First-principles data

Formula & Symmetry & System & Functional & Remark & Result & expt. \\
\hline
cubic diamond (carbon) & - & F_C & DD-RSH-CAM & - & donor level (0/+1) above E_v 1.33 eV; donor level (0/+1) below E_c 4.23 eV; acceptor level (-1/0) above E_v 3.65 eV; acceptor level (-1/0) below E_c 1.91 eV & - \\
InGaZnO4 & P2/m & Sn on Ga's site next to a vacancy of O, with its cations ordered, on the O site with 2 Ga + 2 Zn neighbours at a mean 1.99 Å, net spin 1 μB at charge +2 and 0 μB at charge +1 & DD-r2SCAN & one charge is never the lowest (negative U); the pair isn't bound at some charges & double donor level (+1/+2) above E_v 1.64 eV; double donor level (+1/+2) below E_c 2.44 eV & - \\
elemental silicon & - & Re_Si, net spin 1 μB at charge 0 and 0 μB at charge -1 & r²SCAN & this method missed its lab check & acceptor level (-1/0) above E_v 0.21 eV; acceptor level (-1/0) below E_c 0.56 eV & Si (Fd-3m): defect level below the conduction band 0.07 eV (single crystal, for Re, acceptor, DLTS) \\
α-Al2O3 & R-3c & Ag on Al's site, in its lowest form at each charge & HSE06 & not checked against measurements & double acceptor level (-2/-1) above E_v 3.73 eV; shift per unit pressure of the (-1/-2) defect level measured from the valence band edge, E_T − E_V 21 meV/GPa; pressure coefficient of E_C − ε(-1/-2) 30 meV/GPa & - \\
CuAu-ordered GaAlAs2 & P-4m2 & Mn on Ga's site, an ordered alloy & r2SCAN with HSE06 band edges & less sure for a partly filled d or f shell; this method missed its lab check & acceptor level (-1/0) above E_v 0.28 eV; acceptor level (-1/0) below E_c 1.57 eV & - \\
3C-SiC & F-43m & interstitial N & DD-RSH-CAM & a lower state may be missing; this method missed its lab check & double donor level (+1/+2) above E_v 0.62 eV; double donor level (+1/+2) below E_c 1.82 eV; donor level (0/+1) above E_v 1.29 eV; donor level (0/+1) below E_c 1.15 eV & - \\
rhombohedral ordered PbZr0.5Ti0.5O3 & R3m & As_i & G0W0 from r2SCAN + r2SCAN relaxation energies & a lower state may be missing; an unsure finite-size correction; the host's gap is unsure; not converged with the cell's size; not checked against measurements & transition level (+3/+5) above E_v 1.81 eV & - \\
gallium mononitride & - & V_N, net spin 1 μB at charge +2 and 0 μB at charge +1 & HSE06 & one charge is never the lowest (negative U) & double donor level (+1/+2) above E_v 0.40 eV; double donor level (+1/+2) below E_c 2.81 eV & - \\
ZrO2 & Pca21 & Ti on Zr's site & DD-RSH-CAM & less sure for a partly filled d or f shell; the carriers may be the host's own; a charge may not be stable; this method missed its lab check & transition level (0/+2) above E_v 1.71 eV; transition level (0/+2) below E_c 4.76 eV & - \\
zinc-blende CdS & F-43m & interstitial O & HSE06 & a lower state may be missing; this method missed its lab check & donor level (0/+1) above E_v 0.69 eV; donor level (0/+1) below E_c 1.42 eV & - \\
zinc-blende ZnS & - & V_Zn–V_Zn complex, in its lowest form at each charge & DD-r2SCAN & the pair may not be bound; not checked against measurements & triple acceptor level (-3/-2) above E_v 2.13 eV; shift per unit pressure of the (-2/-3) defect level measured from the valence band edge, E_T − E_V -21 meV/GPa; pressure coefficient of E_C − ε(-2/-3) 82 meV/GPa & - \\
N occupying the oxygen site in amorphous 1:4:1 In-Ga-Zn oxide & - & at an O site originally bonded to Ga at 1.82 Å, Ga at 2.03 Å, Ga at 2.18 Å, In at 2.34 Å & HSE06 & a learned potential made the glass; not checked against measurements, and a related check on crystals missed; one site in one model & transition level (-1/+1) above E_v 1.67 eV & - \\
substitutional O on the Te sublattice next to an adjacent V_Te in the same Te sublayer of unsupported monolayer 2H-MoTe2 & - & - & dielectric-dependent range-separated hybrid r2SCAN & a charge is only barely stable; such values missed their lab check & donor level (0/+1) above E_v 0.07 eV; donor level (0/+1) below E_c 1.83 eV; absolute (+1/0) transition level (vacuum level = 0) -5.33 eV & - \\
Cl on P's site in free-standing monolayer phosphorene & - & - & r2SCAN+rVV10 & such values missed their lab check & acceptor level (-1/0) above E_v 1.29 eV; acceptor level (-1/0) below E_c -0.26 eV; absolute (0/-1) transition level (vacuum level = 0) -3.90 eV & - \\
baddeleyite-type hafnium(IV) oxide & - & H_i–N_O complex, on the O site with 3 Hf neighbours at a mean 2.08 Å, net spin 1 μB at charge +3 and 0 μB at charge +2, in a metastable form at charge +3 & DD-r2SCAN & it has rearranged away from the named sites; one charge is never the lowest (negative U); the pair isn't bound at some charges; the host itself traps this carrier about as well & triple donor level (+2/+3) above E_v 0.95 eV; triple donor level (+2/+3) below E_c 5.63 eV & - \\
MgAl2O4 spinel & Fd-3m & Mo on Al's site & HSE06 & less sure for a partly filled d or f shell; the host's gap may be too narrow & triple donor level (+2/+3) above E_v 0.99 eV; triple donor level (+2/+3) below E_c 6.20 eV; double donor level (+1/+2) above E_v 2.03 eV; double donor level (+1/+2) below E_c 5.15 eV; donor level (0/+1) above E_v 3.26 eV; donor level (0/+1) below E_c 3.92 eV & - \\
platinum atom replacing sulfur in a free-standing 1T-PtS2 monolayer & - & - & HSE06 & such values missed their lab check & donor level (0/+1) above E_v -0.16 eV; donor level (0/+1) below E_c 2.85 eV; absolute (+1/0) transition level (vacuum level = 0) -7.18 eV & - \\
cubic diindium trioxide & - & Al_In, on the 8a site with 6 O neighbours at a mean 2.18 Å & r2SCAN with HSE06 band edges + a polaron self-interaction correction & a charge may not be stable; the host's gap may be too narrow; the carriers probably lie mostly on the host's atoms & donor level (0/+1) above E_v 0.55 eV; donor level (0/+1) below E_c 2.06 eV & - \\
bismuth adatom on free-standing single-layer 1T-SnSe2 & - & - & dielectric-dependent range-separated hybrid r2SCAN & depends on the cell's size; such values missed their lab check & acceptor level (-1/0) above E_v 2.52 eV; acceptor level (-1/0) below E_c -0.16 eV; absolute (0/-1) transition level (vacuum level = 0) -4.52 eV & - \\
hafnon (hafnium(IV) silicate) & - & V_Si, net spin 4 μB at charge +2 and 3 μB at charge +1, in a metastable form at charge +1 & HSE06 & the same atoms are lower as another defect & double donor level (+1/+2) above E_v 0.54 eV; double donor level (+1/+2) below E_c 6.71 eV & - \\
nitrogen atom replacing sulfur in a free-standing 1T-ZrS2 monolayer & - & - & dielectric-dependent range-separated hybrid r2SCAN & the defect holds the carrier little better than the perfect sheet does; a charge is only barely stable; such values missed their lab check & double donor level (+1/+2) above E_v 0.36 eV; double donor level (+1/+2) below E_c 2.50 eV; absolute (+2/+1) transition level (vacuum level = 0) -7.15 eV & - \\
α-quartz silicon(IV) oxide & - & Au_Si, net spin 1 μB at charge 0 and 0 μB at charge -1 & DD-r2SCAN & - & acceptor level (-1/0) above E_v 3.56 eV; acceptor level (-1/0) below E_c 7.02 eV & - \\
cristobalite-like germanium(IV) selenide & I-42d & C_Ge & r2SCAN+rVV10 with HSE06 band edges & the carriers may be the host's own & transition level (-2/0) above E_v 2.03 eV; transition level (-2/0) below E_c 0.35 eV & - \\
an adatom of Al on free-standing monolayer 1T-PtSe2 & - & - & r2SCAN+rVV10 + SOC & depends on the cell's size; the same atoms are lower as another defect; such values missed their lab check & donor level (0/+1) above E_v 0.27 eV; donor level (0/+1) below E_c 1.12 eV; absolute (+1/0) transition level (vacuum level = 0) -5.48 eV; acceptor level (-1/0) above E_v 1.59 eV; acceptor level (-1/0) below E_c -0.20 eV; absolute (0/-1) transition level (vacuum level = 0) -4.16 eV & - \\